Q: What does r2SCAN give for C-doped InAlP2 (P-4m2, 3.12% of In sites substituted, 3.4×10²⁰ cm⁻³) (ordered alloy, periodic array of neutral dopants, at the undoped r2SCAN lattice, site symmetry m, no spin-orbit coupling) (remark: not checked against measurements; another form is close in energy, and other methods may prefer it)?
A: The shift on doping of the fourth-lowest level into which the valence band edge splits (majority spin) is 0.276 eV and the spectral weight of the fourth-lowest level into which the valence band edge splits (majority spin) is 11 %.

Task: estimate the r2SCAN result for O-doped SiGe (F-43m, 6.25% of Si sites substituted, 1.5×10²¹ cm⁻³) (ordered alloy, periodic array of neutral dopants, at the undoped r2SCAN lattice, site symmetry mm2, no spin-orbit coupling) (remark: not checked against measurements; the host is distorted throughout the cell; another form is close in energy, and other methods may prefer it; its carriers are neither clearly free nor bound).
Answer: shift on doping of the fourth-lowest level into which the valence band edge splits 0.717 eV and spectral weight of the fourth-lowest level into which the valence band edge splits 15 %